Computed values

r2SCAN+rVV10 predicts that a surface Al atom (bonded to 3 N, and to O of the adsorbate; 0.1 Å below the adsorbate-free surface's top heavy atom) beside intact adsorbed MeOH on clean AlN(10-10) (1.08 nm⁻² coverage) (remark: at best metastable, as a reacted form is lower) has an Al-N bond length (min) of 1.80 angstrom, a max. Al-N bond distance of 1.87 angstrom and an Al–O bond length to the adsorbate of 1.90 angstrom.